{"compound": "hydroxylated monoclinic HfO₂ (001) facet with 7.6 μ-OH groups per nm²", "system": "N atom (bonded to 2 C, and to Hf of the surface) of intact adsorbed pyridine, areal coverage of 0.95 per square nanometer", "method": "PBEsol ΔSCF on r²SCAN+rVV10 geometries", "remark": "not checked against measurements", "core-level binding-energy shift of N 1s with respect to N bonded to 2 C in pyridine vapor [eV]": 0.29}
{"compound": "bare monoclinic ZrO2(-111)", "system": "N atom (bonded to 2 C and Si, and to Zr of the surface) of intact adsorbed SiH2(NEt2)2, coverage 0.75 per nm²", "method": "PBEsol ΔSCF on r²SCAN+rVV10 geometries", "remark": "not checked against measurements", "N 1s ΔEB vs. gas-phase BDEAS N bonded to 2 C and Si [eV]": -0.01}
{"compound": "Si₃N₄ on polar-face GaN", "system": "N atom (bonded to 4 Si at 1.86 to 1.95 Å; 3.2 Å from the defect's centre; 3.8 Å into the amorphous Si3N4 from the interface at the Ga face (0001) of GaN) at an N vacancy (charge +1; 5.3 Å into the amorphous Si3N4 from the interface at the N face (000-1) of GaN) in a stack", "method": "HSE06 ΔSCF", "remark": "atoms' shifts narrowly missed their lab check; one small model of the interface; includes a wider rearrangement of the stack; atoms move off their sites; a bond of the stack has broken; includes this model's interface dipole", "N 1s XPS peak shift towards higher binding energy from the mean peak position inside defect-free GaN [eV]": 1.61}
{"compound": "wurtzite AlN", "space_group": "P6₃mc", "system": "defect pair of a Ga-for-Al substitution and an Al vacancy, charge -3, atom: N with 3 Al at 1.78 to 1.80 Å, 2.1 Å from the defect", "method": "r²SCAN ΔSCF", "remark": "such values missed their lab check", "change in nitrogen 1s binding energy from its perfect-crystal value [eV]": -3.02, "initial-state N 1s binding-energy shift with respect to the pristine crystal [eV]": -2.94, "screening contribution to the N 1s binding-energy shift with respect to the pristine crystal [eV]": -0.08}
{"compound": "β-Si₃N₄", "system": "Pt-for-Si substitution, charge -2, atom: N with 2 Si at 1.67 to 1.69 Å and 1 Pt at 2.01 Å, 2.0 Å from the defect", "method": "r²SCAN ΔSCF", "remark": "such values missed their lab check; the ground state's spin is unsure", "N 1s binding energy shift with respect to the corresponding site in the pristine bulk [eV]": -1.74, "N 1s BE shift referenced to the mean over N sites in the pristine host [eV]": -2.05, "initial-state contribution to the N 1s core-level shift relative to the same site in the perfect crystal [eV]": -1.09, "screening contribution to the N 1s binding-energy shift with respect to the corresponding site in the pristine crystal [eV]": -0.65}
{"compound": "wurtzite GaN", "space_group": "P63mc", "system": "Ca on Ga's site next to Si on Ga's site, charge 0, atom: N with 1 Si at 1.72 Å, 2 Ga at 1.95 to 1.96 Å and 1 Ca at 2.26 Å, 1.7 Å from the defect", "method": "HSE06 ΔSCF on r²SCAN geometries", "remark": "such values missed their lab check", "change in nitrogen 1s binding energy from its perfect-crystal value [eV]": -0.31}